First-principles data

Fe7Co4Ni3 in P4/mmm, Zn substituting for Fe (site 3 of 4), 14.3% Zn | vdW-DF-cx | N(E) within ~0.4 eV of EF: 0.963 states/eV per atom | spin polarization near EF: -63.60 % | net μ_spin per cell: 24.75 Bohr magnetons | highest spin moment of any atom: 2.733 Bohr magnetons
W2MoGeSi5 in Cm, (010) surface, 4.6 Å film | DFT-PBEsol | average nearest-neighbor distance: 2.509 angstrom | height difference between the highest and lowest nuclei in the film: 3.777 angstrom | shortest interatomic distance: 2.479 angstrom
ordered In₀.₅Al₀.₅N in No. 156 | PET-MAD-S 1.6+D3(BJ) (machine-learned potential) | volume per atom: 12.8 Å³/atom
PdGa₂Al₂Ge(112̄0) in No. 160, 6.4 Å film | DFT-PBEsol | average nearest-neighbor distance: 2.536 angstrom | height difference between the highest and lowest nuclei in the film: 4.849 angstrom | shortest interatomic distance: 2.485 angstrom
PdSbSe in P213, (001) surface, 6.3 Å film | DFT-PBE (remark: doubtful: it includes the strain energy of another functional's geometry) | γ_surf: 0.49 J m-2
Ga₂AlSb₃(112̄0) in No. 156, 4.4 Å film | DFT-r2SCAN | calculated lowest direct band-gap energy E_dir: 1.580 eV
AlV in P-6m2, (11-20) surface, 8.2 Å film | DFT-PBE | N(E) within ~0.2 eV of EF: 1.171 states/eV per atom
IrPtSi₂, (100) surface slab, about 7 Å thick (on the ordered crystal's own axes), with Co for the outermost Ir | optB88-vdW | work function: 4.91 eV
ZnSiO₃ in No. 155, neutral Zn_Si defect, 40-atom cell, from the pure elements | PBEsol+D3 (remark: doubtful: it includes the strain energy of another functional's geometry) | formation energy E_f: 6.10 eV
GaAl₂In₂Sb₅ in No. 8 | DFT-PBEsol | electron effective mass m*: 0.03 m_e
ordered MoSe₀.₅Te₁.₅ in No. 6, freestanding sheet, 2 layers | PBE+D3(BJ) | average nearest-neighbor distance: 2.657 angstrom | thickness t measured between outermost atomic centres: 23.58 angstrom | mean interlayer d-spacing: 13.14 angstrom
Ga6Te3SeS2, sheet | DFT-HSE06 | calculated maximum gap around the Fermi energy: 1.945 eV | calculated occupied-unoccupied gap: 1.945 eV
w-AlN(101̄0), 5.4 Å film | TPSS | electron affinity χ: 2.95 eV [measured: AlN (P63mc): electron affinity 1.9 eV]
Cd₄Mg₃HgS₄Se₄ in No. 156 | DFT-PBEsol | volume per atom: 25.7 Å³/atom
Ga₄AlP₄As in No. 8 | DFT-r2SCAN | calculated band gap: 1.80 eV
zinc-blende Si₀.₅Ge₀.₅(110), 6.0 Å film, hydrogen-capped | RPBE | ionization potential (IP): 4.74 eV
Na₄Li₂CdCl₈ in No. 139 | PBE+D3(BJ) (remark: doubtful: it includes the strain energy of another functional's geometry) | mixing energy relative to Na₆CdCl₈ and Li₆CdCl₈ in the Fm3̄m structure: 23.21 meV atom⁻¹
ordered Ga₀.₅Al₀.₅N(112̄0) in No. 156, 7.9 Å film | PBE+D3(BJ) | calculated lowest direct band-gap energy E_dir: 2.219 eV
Mo₂WSe₃Te₃ in No. 8 | DFT (LDA) | calculated band gap: 0.74 eV
Zr2Sn2S4TeSe3, sheet | DFT-PBE | calculated band gap: 0.00 eV
B2 LuAu(110) in No. 221, 15.0 Å film | WC (remark: doubtful: it includes the strain energy of another functional's geometry) | γ_surf: 1.22 J m-2
Au in Fm-3m, (111) surface, 11.8 Å film | DFT-PBE | N(E) within ~0.2 eV of EF: 0.252 states/eV per atom
Lu2TaNbO8 in Immm | DFT-PBEsol | ΔEf: -3.17 eV/atom
wurtzite ZnSe(112̄0), 6.0 Å film | DFT-PBEsol | γ_surf: 0.39 J m-2 [measured: ZnSe (F-43m): surface energy 0.6 J/m² ((110) face, fracture energy, fracture experiments)]
Ge2BiSbTe5 in Cm, (010) surface, 6.1 Å film | DFT-PBE | ionization potential (IP): 4.54 eV
BiTaO₄(110) in No. 141, 10.5 Å film | DFT-PBE (remark: doubtful: it includes the strain energy of another functional's geometry) | γ_surf: 0.51 J m-2
InGaAlAs₃ in No. 44 | DFT-HSE06 | calculated lowest direct band-gap energy E_dir: 1.065 eV
GeSb2Se2Te2, neutral Ge-on-Se antisite (next to 3 Sb) in a sheet, 28-atom cell, from the pure elements | DFT-PBEsol (remark: doubtful) | formation energy E_f: 1.44 eV
Mg₂GeSiO₆ in No. 146, neutral Ge_Mg defect (site 1 of 2), 40-atom cell | DFT-PBE | average outward movement of the atoms coordinating the defect site: 0.112 angstrom | maximum host-atom displacement: 0.152 angstrom
orthorhombic ZnSiN2 in Pna21, (010) surface, 12.5 Å film | DFT-PBEsol | calculated band gap: 2.56 eV
CaZrO₃ in No. 74 | SevenNet-l3i5 (machine-learned potential) | θD from the mean sound velocity: 594.7 K
In₂Al₅GaO₁₂ in No. 1 | DFT-PBEsol | electron effective mass m*: 0.30 m_e